Crystal, Space group, Method, Remark, E_f [eV per atom]
Nb2IrAl3, P63/mmc, r2SCAN-L, doubtful: it includes the strain energy of another functional's geometry, -0.7